First-principles data

formula  space group  system  theory  remark  lowest optical phonon at the zone centre (negative if imaginary) [cm⁻¹]
CO4Si  Cmmm  -  PBE+D3(BJ)  -  -719.1
In3Si2Y  P6/mmm  -  PET-OMat-S (machine-learned potential)  -  -45.68
MgTe2Zn  R3m  at 0.5 GPa  DFT (PBEsol)  -  38.22
SSe2TeZn4  P3m1  -  DFT (PBE)  -  36.19
GaIn3Se4  P3m1  -3% biaxial strain parallel to (0001), zero out-of-plane strain  PBE+D3(BJ)  -  20.70
HfMoNSi  R3m  -  PET-MAD-S 1.6 (machine-learned potential)  -  124.5
RuPdGe  P4/nmm  -  SevenNet-0 (machine-learned potential)  -  44.03
vanadium(IV) sulfide (VS2)  -  two-dimensional crystal  DFT (PBE)  -  198.0
nickel dibromide (NiBr2)  -  two-dimensional crystal, with the lattice vectors of NiCl2  DFT-LDA  -  116.0
CoNiW2  P4/mmm  -  DFT (PBE)  not the ground state  99.66
Ge3Si5Ti8  Pm  -  MACE-MPA-0 (machine-learned potential)  -  42.62
MoPt  P-6m2  -3% biaxial strain in the (0001) plane, other dimensions held  MEAM (force field)  -  96.58
rutile TiO2  P42/mnm  -1.5% biaxial strain in the (100) plane  PET-MAD-S 1.6 (machine-learned potential)  -  -30.23
cubic BaTiO3  Pm-3m  -0.5% uniaxial strain along [110]  DFT (PBEsol)  -  -201.2
Ba3B2P4  P212121  -  DFT (PBEsol)  -  10.65
hafnium(IV) silicate (HfSiO4)  Cmmm  uniaxial [001] strain of -1.5%  PET-OMat-S (machine-learned potential)  -  147.3